First-principles data

[r²SCAN] Al₃Ni₂ (P3̄m1), He in an interstitial position (Heᵢ), ground-state configuration, He adjacent to 8 Al and 6 Ni: ħω_min of the three He normal modes (frozen host) = 58 meV, intermediate ħω of the three localized He modes in a rigid host lattice = 67 meV, energy of the highest of the three local vibrational modes of He in a frozen host lattice = 67 meV
[r²SCAN] WSi₂ (I4/mmm), He trapped at a vacancy of W, He coordination: 10 Si + 4 W: ħω_min of the three He normal modes (frozen host) = 69 meV, intermediate ħω of the three localized He modes in a rigid host lattice = 69 meV, energy of the highest of the three local vibrational modes of He in a frozen host lattice = 79 meV
[r²SCAN] AlMo₃ (Pm3̄n), He in an interstitial position (Heᵢ), another low-lying configuration, helium surrounded by 3 molybdenum and 1 aluminum atoms, 1.68 Å from the nearest aluminum position in the pristine host: ħω_min of the three He normal modes (frozen host) = 52 meV, intermediate ħω of the three localized He modes in a rigid host lattice = 63 meV, energy of the highest of the three local vibrational modes of He in a frozen host lattice = 76 meV
[r²SCAN] VSi₂ (P6₂22), He in an interstitial position (Heᵢ), another low-lying configuration, helium surrounded by 2 vanadium and 2 silicon atoms, 1.50 Å from the nearest silicon position in the pristine host: ħω_min of the three He normal modes (frozen host) = 59 meV, intermediate ħω of the three localized He modes in a rigid host lattice = 67 meV, energy of the highest of the three local vibrational modes of He in a frozen host lattice = 97 meV